Calculated properties

Formula  Space group  Case  Functional  Remark  Mean electron mass [m_e]
Li2H2NCl  Pm, no. 6  -  vdW-DF  -  0.40
Li4TeO5  P-1, no. 2  -4.5% (010) biaxial strain  DFT (PBEsol)  -  0.69
rubidium hydroxide  P21/m, no. 11  -  DFT-LDA  -  0.39
ScBi2FeO6  R3, no. 146  -  revPBE  doubtful  3.74